[DFT (PBE)] orthorhombic Ta2O5 (tantalum(V) oxide) (Pmmn, no. 59): longest center-to-vertex distance in the Ta coordination polyhedron = 2.223 Å
[r2SCAN meta-GGA] LaTaN2O (Fmmm), +1% uniaxial strain along [010]: longest center-to-vertex distance in the Ta coordination polyhedron = 2.081 Å, strain averaged over the two transverse directions = -0.229 %
[DFT (PBE)] monoclinic Ta3S4 (C2/m, no. 12), +1% [100] uniaxial strain: longest center-to-vertex distance in the Ta coordination polyhedron = 2.838 Å, strain averaged over the two transverse directions = -0.288 %
[DFT (PBEsol)] ScTaH2 (Pmmm), -1.5% biaxial strain in the (001) plane: longest center-to-vertex distance in the Ta coordination polyhedron = 1.895 Å, ε_zz (z normal to the (001) plane) = 1.233 %
[DFT (PBEsol)] alumotantite (aluminium tantalate): longest center-to-vertex distance in the Ta coordination polyhedron = 2.077 Å
[DFT (PBE)] HfTaSi (Amm2): longest center-to-vertex distance in the Ta coordination polyhedron = 2.981 Å
[r2SCAN meta-GGA] orthorhombic NbTaTiN3 (Imm2, no. 44), under biaxial strain of +3.6% in the (010) plane: longest center-to-vertex distance in the Ta coordination polyhedron = 2.241 Å, ε_zz (z normal to the (010) plane) = -1.571 %
[r2SCAN meta-GGA] TaNbO5 (Pmm2): longest center-to-vertex distance in the Ta coordination polyhedron = 2.198 Å
[r2SCAN meta-GGA] orthorhombic NbTaN2 (Pmma, no. 51), -0.5% [010] uniaxial strain: longest center-to-vertex distance in the Ta coordination polyhedron = 2.211 Å, strain averaged over the two transverse directions = 0.125 %